First-principles data

1. V_OH defect (one H inside an O vacancy) in a-In-Hf-Zn-O with In:Hf:Zn = 3:1:2, mean across sites, EF at CBM, reservoirs ½O2 and ½H2: DD-PBE0 (remark: a learned potential made the glass; not checked against measurements) formation energy (charge +1) 3.83 eV
2. pentatitanium trisilicide (space group P6_3/mcm), In_i diffusion: PBEsol on r2SCAN geometries (remark: not checked against measurements; a structure wasn't relaxed in its final electronic state) migration barrier (along [001]) 2.26 eV, upper bound on the migration barrier (in all three dimensions) 5.15 eV, solution energy at the highest saddle (against bulk In) 3.90 eV, energy of the true interstitial above the lowest form, where it takes a host atom's site 1.00 eV, migration barrier as a true interstitial, never resting on a host atom's site 1.26 eV